{"compound": "rhombohedral SnCN2", "space_group": "R-3m", "method": "HSE06@PBE", "calculated bandgap [eV]": 1.0}